At the PBEsol+SOC level, Lu₂NiAl₄Si₂ (space group I4/mmm) shows a calculated band gap of 0.0 eV.
According to HSE06, CoPtGeSi (space group Pmc2₁) (+5.4% shear strain between [001] and [100]) has a calculated band gap of 0.0 eV.